Simulation summary

* tetragonal CuNa4KO2Se (P4/mmm, tetragonal), under uniaxial strain of +3% in the [001] direction: r2SCAN energy difference ΔE with respect to the unstrained lattice 4.488 meV/atom, uniaxial tensile stress (negative in compression) 2.206 GPa
* Sr4CdHgAs4 (Cm), +1% biaxial strain in the (001) plane, other dimensions held: r2SCAN energy difference ΔE with respect to the unstrained lattice 2.049 meV/atom, average in-plane stress (tensile positive) 1.108 GPa
* Na2Pb2S3 (C2/m), +0.75% uniaxial strain along [001]: r²SCAN+rVV10+SOC energy difference ΔE with respect to the unstrained lattice 0.124 meV/atom, uniaxial tensile stress (negative in compression) 0.190 GPa
* tetragonal SrC2 (I4/mmm), +2.4% biaxial strain in the (110) plane: r2SCAN energy difference ΔE with respect to the unstrained lattice 9.248 meV/atom, average in-plane stress (tensile positive) 3.087 GPa
* Si2CN4 (Aea2), -2.4% uniaxial strain along [100]: r2SCAN energy difference ΔE with respect to the unstrained lattice 3.443 meV/atom, uniaxial tensile stress (negative in compression) -3.463 GPa
* monoclinic ordered Cd0.5Hg0.5Se0.25S0.5Te0.25 (Pm, monoclinic), under uniaxial strain of -2% in the [010] direction: PBEsol energy difference ΔE with respect to the unstrained lattice 1.568 meV/atom, uniaxial tensile stress (negative in compression) -0.893 GPa
* monoclinic MgGeP2O8 (C2/m, monoclinic), under uniaxial strain of +2% in the [001] direction: LDA energy difference ΔE with respect to the unstrained lattice 1.488 meV/atom, uniaxial tensile stress (negative in compression) 2.292 GPa
* A-type yttria (P-3m1, trigonal), +3.6% [0001]/[11-20] shear strain: r²SCAN+D3(BJ) energy difference ΔE with respect to the unstrained lattice 4.988 meV/atom, τ 3.308 GPa
* Al4P3Sb (Amm2), -1% uniaxial strain along [100]: r2SCAN energy difference ΔE with respect to the unstrained lattice 0.871 meV/atom, uniaxial tensile stress (negative in compression) -1.238 GPa
* orthorhombic CdCaSrAsSb (Cmc21, orthorhombic), under uniaxial strain of -1% in the [100] direction: PBEsol energy difference ΔE with respect to the unstrained lattice 0.675 meV/atom, uniaxial tensile stress (negative in compression) -0.765 GPa
* orthorhombic Ge8SiC (Imm2, orthorhombic), ε_biax = -3.6% in the (001) plane: HSE06 energy difference ΔE with respect to the unstrained lattice 29.57 meV/atom, average in-plane stress (tensile positive) -6.865 GPa
* HP-clinoenstatite magnesium metasilicate, ε_biax = -0.75% in the (001) plane: rigid-ion Morse (force field) energy difference ΔE with respect to the unstrained lattice 0.636 meV/atom, average in-plane stress (tensile positive) -1.272 GPa
* half-Heusler PdScSb, (001) biaxial strain, ε∥ = +1.5%, ε⊥ = 0: vdW-DF-C09 energy difference ΔE with respect to the unstrained lattice 6.907 meV/atom, average in-plane stress (tensile positive) 3.389 GPa
* tetragonal ordered Mg0.5Hg0.5Se (I-42d, tetragonal), under uniaxial strain of -2% in the [001] direction: LDA energy difference ΔE with respect to the unstrained lattice 0.706 meV/atom, uniaxial tensile stress (negative in compression) -0.395 GPa
* orthorhombic In6PSb5 (C222, orthorhombic), +4.5% [100]/[010] shear strain: PET-MAD-S 1.6+D3(BJ) (machine-learned potential) energy difference ΔE with respect to the unstrained lattice 5.877 meV/atom, τ 1.293 GPa
* Zn5S3SeTe (R3m), +1.5% biaxial strain in the (10-10) plane: Stillinger-Weber (force field) energy difference ΔE with respect to the unstrained lattice 4.442 meV/atom, average in-plane stress (tensile positive) 2.047 GPa
* rhombohedral Al2In3N4As (R3m, rhombohedral), ε_biax = -2% in the (10-10) plane: PET-OMat-S (machine-learned potential) energy difference ΔE with respect to the unstrained lattice 7.608 meV/atom, average in-plane stress (tensile positive) -3.860 GPa
* monoclinic Al2NaS3I (Cm, monoclinic), (001) biaxial strain, ε∥ = -2.25%, ε⊥ = 0: MACE-MPA-0 (machine-learned potential) energy difference ΔE with respect to the unstrained lattice 6.747 meV/atom, average in-plane stress (tensile positive) -1.897 GPa
* orthorhombic Ni-Cu-Al compound NiCuAl (Cmcm, orthorhombic), (010) biaxial strain, ε∥ = +2.4%, ε⊥ = 0: PET-OMat-S (machine-learned potential) energy difference ΔE with respect to the unstrained lattice 14.25 meV/atom, average in-plane stress (tensile positive) 7.457 GPa
* orthorhombic ordered RbLiTe0.5Se0.5 (Imma, orthorhombic), +2% strain along [001], no Poisson relaxation: PBEsol energy difference ΔE with respect to the unstrained lattice 0.991 meV/atom, uniaxial tensile stress (negative in compression) 0.532 GPa
* monoclinic ZnCu2GeTe3S (Cm, monoclinic), under uniaxial strain of +3.6% in the [010] direction: PBEsol energy difference ΔE with respect to the unstrained lattice 7.070 meV/atom, uniaxial tensile stress (negative in compression) 2.571 GPa
* Cr3Si-type RhNb3, ε_biax = -2% in the (111) plane: MACE-MPA-0 (machine-learned potential) energy difference ΔE with respect to the unstrained lattice 11.76 meV/atom, average in-plane stress (tensile positive) -5.429 GPa
* monoclinic La4S2TeSeH4 (C2/m, monoclinic), ε_biax = +0.8% in the (001) plane: PET-MAD-S 1.6 (machine-learned potential) energy difference ΔE with respect to the unstrained lattice 1.204 meV/atom, average in-plane stress (tensile positive) 1.163 GPa
* rhombohedral BaB2PbO6 (R-3, rhombohedral), ε_biax = +2% in the (10-10) plane: PBEsol energy difference ΔE with respect to the unstrained lattice 4.548 meV/atom, average in-plane stress (tensile positive) 2.648 GPa